First-principles data

We ran PBEsol ΔSCF on r2SCAN+rVV10 geometries on a C atom (bonded to 3 H and C) of intact adsorbed Pt(MeCp)Me3 on bare Mo(110) slab (coverage = 0.89/nm2) (remark: its lab check passed, but had no case like this; partly dissociated, with a bond stretched by over 18%) and found that its C 1s core-level binding energy (CLBE, Fermi-level reference, aligned to one measured peak) is 284.95 eV.